At the ωB97M-V//r2SCAN+rVV10 level, the ligand transfer F* + AlCl(CH3)2 → Cl* + AlF(CH3)2, which hands Cl to a top Ga atom (originally bonded to 5 F; already with 2 Cl in place of as many F) on five-coordinate site of GaF3(01-12) (2.01 nm² cell) (remark: not checked against measurements) shows an initial-state adsorption energy E_ads (negative values indicate binding) of -2.31 eV.
At the HSE06 level, the W_Hf–Ca_Hf complex in monoclinic HfO2 (in its lowest form at each charge) (remark: not checked against measurements) shows a formation energy relative to the unstrained crystal at -1.5% hydrostatic volume strain, defect charge 0 of 26 meV, a formation energy relative to the unstrained crystal at +1.5% hydrostatic volume strain, defect charge 0 of -45 meV, a ΔE_form (-2% biaxial strain, (001) plane, q = 0) of 57 meV, a ΔE_form (+2% biaxial strain, (001) plane, q = 0) of -165 meV, a formation energy relative to the unstrained crystal at -1% strain under [100] uniaxial stress, defect charge 0 of 26 meV and a formation energy relative to the unstrained crystal at +1% strain under [100] uniaxial stress, defect charge 0 of -33 meV.
At the binary-encounter-Bethe (BEB) theory on Hartree-Fock orbitals with an ωB97M-V threshold level, gaseous AsH2(SH) (name: (sulfanyl)arsine) (remark: not checked against measurements) shows a Maxwell-averaged electron ionisation rate coefficient ⟨σv⟩ at Te = 2 eV of 3.7e-16 m³/s and a Maxwell-averaged electron ionisation rate coefficient ⟨σv⟩ at Te = 3 eV of 2.8e-15 m³/s.
According to binary-encounter-Bethe (BEB) theory on G0W0 levels//ωB97X-D3(BJ), gaseous SiMe3(NEtMe) (name: (ethylmethylamino)trimethylsilane) (remark: not checked against measurements) has an electron ionization (EI) cross-section peak energy of 71 eV.
At the rev-vdW-DF2 level, Sn_Si in Ti5Si3(0001) (top surface layer, Si/Ti-terminated) shows a Sn height above the topmost atoms of the clean surface of 0.60 Å, a distance of Sn from the ideal lattice position of 0.60 Å, a shortest Sn–Ti distance of 2.75 Å, an AIM atomic charge q_Sn of -1.02 e and a maximum displacement of the host atoms of 0.25 Å.
At the transition-state theory with Eckart tunneling on r2SCAN-D4//ωB97X-D3(BJ) level, the gas-phase insertion MoCp2Cl2 + SiF2 → Mo(SiClF2)Cp2Cl (remark: the same calculation in ωB97M-V missed its lab check on rates; spin-contaminated; may be far slower at low pressure) shows a log10 of the high-pressure-limit rate constant (cm³ molecule⁻¹ s⁻¹) at 100 °C of -16.8, a log10 of the high-pressure-limit rate constant (cm³ molecule⁻¹ s⁻¹) at 200 °C of -16.6, a log10 of the high-pressure-limit rate constant (cm³ molecule⁻¹ s⁻¹) at 300 °C of -16.5 and a log10 of the high-pressure-limit rate constant (cm³ molecule⁻¹ s⁻¹) at 400 °C of -16.3.
According to harmonic transition-state theory on rev-vdW-DF2, cyclo[C(CH3)N(CH3)SiHN(CH3)]* → cyclo[C(CH3)N(CH3)SiN(CH3)]* + H* on the Ni/Si-terminated NiSi(010) surface (axes b < a < c) (remark: this method missed its lab check on barriers) has a log10 of the forward rate coefficient in s⁻¹ at 200 °C of 4.8, a log10 of the forward rate coefficient in s⁻¹ at 300 °C of 6.2, a log10 of the forward rate coefficient in s⁻¹ at 400 °C of 7.3 and a lg(k_rev/s⁻¹) at 300 °C, site-normalised, unit coverages of 6.9.
At the HSE06 on r2SCAN geometries level, an O atom (bonded to 3 In and 1 Zn; 3.03 Å from the defect) at interstitial H (charge -1; as a hydroxyl; nearest metals In at 2.4 Å, In at 2.7 Å, In at 2.7 Å, In at 3.3 Å and In at 3.4 Å) in amorphous In-Zn-O with In:Zn = 2:1 (remark: such values missed their lab check; a learned potential made the glass; it may ionize in a larger cell; metals trap two of the electrons, and in HSE06 such forms are almost never as stable as charge +1) shows a ¹⁷O quadrupolar coupling constant C_Q of 3.05 MHz.
According to RPBE on r2SCAN geometries, antimony interstitial in amorphous TiN (relaxed from the largest voids, mean over sites) (remark: the same calculation in r2SCAN missed its lab check; a learned potential made the glass; other atoms move most in some hops; some hops don't start from their lowest state; the glass settled further at some sites; an estimate, as the glass settled further at some sites; single hops understate the barrier to diffusion) has an E_sol at the saddle point of the easiest hop, referenced to bulk Sb of 4.16 eV.
At the r2SCAN with HSE06 band edges level, interstitial Au in InAl7N8 in Cm (an ordered alloy) (remark: a lower state may be missing; a further charge may be stable) shows a highest stable charge state of 1 e and a lowest stable charge state of 0.00 e.
At the r2SCAN on HSE06 geometries level, the Mg_Al–B_Al complex in wurtzite AlN in P63mc (charge 0, spin 1/2, about Cs symmetry, nucleus: Mg with 4 N at 2.02 to 2.12 Å, part of the defect, 3.08 Å from the atom with the most spin) (remark: the isotropic part lacks core polarization) shows an isotropic part of the ²⁵Mg hyperfine tensor of -0.11 MHz and an anisotropic ²⁵Mg hyperfine coupling constant b (A∥ = a + 2b) of -0.10 MHz.
According to ωB97X-D3(BJ), IrH(CO)3 + CH3OH → IrH2(CH3O)(CO)3 (gas phase, oxidative addition) has a Hirshfeld partial charge on the Ir atom of the first reactant of -0.10 e, a d(O–H) of the reacting bond in the second reactant of 0.96 Å, an O–H Mayer bond order in the second reactant (reacting bond) of 0.98 and a Hirshfeld partial charge on the O atom of the second reactant of -0.26 e.
According to HSE06-D3(BJ)//r2SCAN+rVV10 with a ωB97M-V cluster correction, the reaction Si-H* + CoCp2 → Si-C5H5* + CoH(C5H5) (ligand's swap with surface hydrogen) on Si(100)-2×1 with both atoms of every dimer capped by a single H (1.18 nm² cell) (remark: not checked against measurements) has a binding energy before reaction (negative if bound) of -0.57 eV and a product-complex energy relative to the separated reactants (products adsorbed, not yet desorbed) of 0.65 eV.
At the RPBE ΔSCF on r2SCAN+rVV10 geometries level, a surface Pd atom (bonded to 9 Pd, and to In of the adsorbate; level with the adsorbate-free surface's top heavy atom; one of 3 alike) beside reacted InMe3 (split into CH3In (on Pd) and 2 × CH3 (on Pd)) on Pd(111) (clean surface) (coverage 0.95 per nm²) (remark: its lab check passed, but had no case like this; other products may be lower) shows an EB(Pd 3d5/2) (EF = 0, calibrated to one experimental line) of 335.24 eV and a Pd 3d5/2 CLS relative to the substrate component of 0.15 eV.
At the r2SCAN+rVV10//rev-vdW-DF2 level, the reaction 2 Ni(acac)2(g) + 7/2 [AlCl3]2(g) + 13/2 H2(g) → Ni2Al3(s) + 4 Al(acac)Cl2(g) + 13 HCl(g) (acac: acetylacetonate) (remark: this method missed its lab check, putting depositions too far uphill) shows a reaction energy from total electronic energies of 5.18 eV, a Gibbs free energy of reaction at 200 °C and 1 bar partial pressure of each gas of 1.51 eV, a Gibbs free energy of reaction at 300 °C and 1 bar partial pressure of each gas of 0.76 eV and a Gibbs free energy of reaction at 400 °C and 1 bar partial pressure of each gas of 0.02 eV.
According to HSE06, the Y_Hf–F_O complex in zircon-type HfSiO4 (in its lowest form at each charge) (remark: the supercell may bias an open shell's anisotropy; a charge isn't stable at this strain; not checked against measurements) has a change in defect formation energy at -2% biaxial strain in the (001) plane for charge state +1, with the Fermi level at the VBM of 401 meV.